First-principles data

formula  space group  theory  energy of mixing ΔE$_{mix}$ (reference states: SnSi$_{6}$C and SnGe$_{6}$C, both in space group Cm) [meV atom⁻¹]
monoclinic SnSi$_{4}$Ge$_{2}$C  #8  HISS  12.00